We ran r2SCAN ΔSCF on r2SCAN+rVV10 geometries on a surface Ru atom (bonded to 9 Ru, and to P of the adsorbate; 1.2 Å below the adsorbate-free surface's top heavy atom) beside intact adsorbed PH3 on Ru(0001) with a quarter monolayer of atomic oxygen adsorbed at hcp hollows in a (2×2) arrangement (coverage 0.99 per nm²) (remark: its lab check passed, but had no case like this; at best metastable, as a reacted form is lower) and found that its core-level Ru 3d5/2 binding energy (from the Fermi level, calibrated to one measured line) is 279.64 eV, its core-level Ru 3d5/2 binding-energy shift (relative to the substrate's own line) is -0.36 eV, its initial-state part of the Ru 3d5/2 shift (relative to the substrate's own line) is -0.44 eV and its final-state (screening) part of the Ru 3d5/2 shift (relative to the substrate's own line) is 0.08 eV.